## OH-terminated amorphous SiO2 (4.1 OH nm⁻²), reaction O-H* + HfCl4 → O-HfCl3* + HCl at a full inhibitor layer of butylphosphonic acid (bound by BuPO3H2 + OH* → PC4H10O3* + H2O; 3.4 per nm²), 1.45 nm² supercell
optB88-vdW//r²SCAN+rVV10 results
remark: not checked against measurements; an unconfirmed saddle; one patch of a glass that a learned potential made; the slab has a lower form
ΔETS (vs. separated reactants): 0.45 eV
reaction barrier from the adsorbed state: 2.41 eV
increase in TS energy caused by the inhibitor, relative to the uninhibited surface, each at its best site: 1.14 eV